First-principles data

| crystal | space group | case | theory | ΔHf [eV/atom] | measured |
|---|---|---|---|---|---|
| Na4H(OH)3 | Cm, #8 | - | DFT-r2SCAN | -1.20 | - |
| AcSbO4 | I41/a | - | DFT-r2SCAN | -2.53 | - |
| LiNb3I8 | P3m1, #156 | - | r2SCAN+D4 | -0.73 | - |
| YHgTlPb | P42/mmc, #131 | - | DFT-r2SCAN | -0.38 | - |
| Sc2Cu2In | P4/mbm, #127 | - | DFT-r2SCAN | -0.42 | - |
| YInSb2O8 | P2/c, #13 | - | DFT-HSE06 | -1.97 | - |
| TaPdPt2 | P21/m | - | DFT-r2SCAN | -0.73 | - |
| BaCdTe2 | Pnma, #62 | - | r2SCAN+rVV10 | -1.28 | - |
| K2Te3 | Pnma, #62 | - | DFT-r2SCAN | -0.87 | - |
| LiYAsH | P-6m2, #187 | - | DFT-r2SCAN | -1.11 | - |
| Sr2OsH6 | Fm-3m, #225 | - | r2SCAN+rVV10 | -0.69 | - |
| GeSi4Te2 | R-3m, #166 | - | DFT-r2SCAN | 0.10 | - |
| Li2SnGe | I4/mmm, #139 | - | DFT-r2SCAN | -0.28 | - |
| YbBi2 | I4/mmm, #139 | - | r2SCAN+rVV10 | -0.58 | - |
| half-Heusler ScPtSb | - | - | DFT-HSE06 | -1.38 | - |
| LiSnN | R-3m, #166 | - | DFT-r2SCAN | -0.21 | - |
| WMoSe4 | P-6m2, #187 | - | r2SCAN+D4 | -0.67 | - |
| TaNbSn | Cmcm, #63 | - | DFT-r2SCAN | -0.11 | - |
| KIO3 | Pna21, #33 | - | DFT-r2SCAN | -0.99 | KIO3 (P1): formation enthalpy -508.4 kJ/mol (298 K) |
| NiAs-type IrTe | - | treated as non-magnetic | r2SCAN+rVV10 | 0.07 | - |
| Cd3SnSe5 | C222, #21 | - | r2SCAN+rVV10 | -0.62 | - |
| Ba2RhPaO6 | Fm-3m, #225 | - | DFT-r2SCAN | -2.94 | - |
| SrAuAl | I41md, #109 | - | DFT-r2SCAN | -0.64 | - |
| Ti3Tc2C4 | R-3m, #166 | - | DFT-r2SCAN | -0.59 | - |
| CsLuZnSe3 | Cmcm, #63 | - | DFT-HSE06 | -1.57 | - |
| Li2CuAl | F-43m, #216 | - | r2SCAN+rVV10 | -0.15 | - |
| Mg2Ir5CuB2 | P4/mbm, #127 | - | DFT-r2SCAN | -0.42 | - |
| InBi | P4/nmm, #129 | - | r2SCAN+rVV10 | 0.10 | - |
| YOBr | P4/nmm | - | r2SCAN+D4 | -3.26 | - |
| K2Ge(IO3)6 | P3, #143 | - | DFT-r2SCAN | -0.67 | - |
| KBiTi2O6 | P1, #1 | - | DFT-r2SCAN | -2.66 | - |
| mitrofanovite Pt3Te4 | R-3m | - | r2SCAN+rVV10 | -0.41 | - |